Simulation summary

## InNiIrMn (space group F-43m, cubic)
PBEsol results
magnetic moment: 1.10 μB per atom

## SnGe5S3Se3, 2D sheet
PBE+SOC results
remark: doubtful: the k-points may have missed a band edge, or a crossing of bands
electron affinity (EA): 3.29 eV

## Ti4Co4Si7 (space group I4/mmm, tetragonal)
PBE results
maximum site-projected spin moment: 0.000 μ_B

## Al2NP (space group P3m1, trigonal), +2% biaxial strain in the (0001) plane, other dimensions held
PBEsol results
remark: without LO-TO splitting
top zone-centre optical mode: 632 cm⁻¹

## NbZr2CN2 (space group Imm2, orthorhombic)
LAK results
enthalpy of formation: -1.38 eV per atom

## bismuth(III) telluride (space group R-3m, rhombohedral), -1.5% biaxial strain in the (0001) plane
HSE06@PBE results
computed direct gap E_g,dir: 0.599 eV
experiment: unstrained Bi2Te3 (R-3m): smallest direct gap 0.18 eV

## MnRhSr2O6 (space group P-3m1, trigonal)
PBE+U results
volume per atom: 12.5 Å3/atom

## Li7NaO4 (space group P-43m, cubic)
rSCAN results
enthalpy of formation: -1.82 eV per atom